{"compound": "α-cristobalite SiO2(101) with 4.9 single silanols per nm²", "system": "band of the Hf-O stretch of OH bonded to Hf (mixed with the bend of OH bonded to Hf; the 2nd highest in wavenumber of 3 such; one mode per cell) at the reacting site before the step Hf-O-H* + GaMe3 → Hf-O-GaMe2* + CH4 (earlier: HfCl4 binds at O-H and loses Cl as HCl, then H2O replaces the grafted group's Cl with OH, releasing HCl (three times)), 1.6 nm² cell", "method": "GGA-PBEsol", "remark": "not checked against measurements; less sure, as it couples to atoms that were held", "infrared intensity (per cell, field normal to the surface) [km/mol]": 1.7}
{"compound": "Si(110) surface with all other sites capped by H", "system": "band of the antisymmetric deformation of CH3 bonded to Si (mixed with the antisymmetric deformation of CH3 bonded to Ga; 2 modes per cell) at the reacting site after the step Ga(CH3)3(g) → Ga(CH3)2* + CH3* (at two bonded surface atoms (bare Si and bare Si)), 1.3 nm² cell", "method": "GGA-PBEsol", "remark": "not checked against measurements; the product may have lower forms", "infrared intensity (per cell, field normal to the surface) [km/mol]": 1.1}